Calculations on a surface Cu atom (bonded to 9 Cu, and to Ge of the adsorbate; level with the adsorbate-free surface's top heavy atom) beside reacted GeF4 (split into F3Ge (on Cu) and F (on Cu)) on Cu(111) (clean surface) (coverage 1.14 × 10¹⁴ cm⁻²) with r2SCAN+rVV10 (remark: other products may be lower) yield a shortest Cu–Cu bond length of 2.47 Å, a Cu-Cu bond length (max) of 2.62 Å and a substrate–adsorbate bond distance d(Cu–Ge) of 2.31 Å.